First-principles data

[PBE] ZrAl (P4/mmm) (remark: doubtful: the cell and its end members may not have kept one structure): ΔH_mix from the Fm3̄m end members Zr and Al = -469.7 meV atom⁻¹